{"formula": "Cu4VNi3O8", "sg": "R-3m", "xc": "PBE+U", "enthalpy of formation [eV per atom]": -1.10}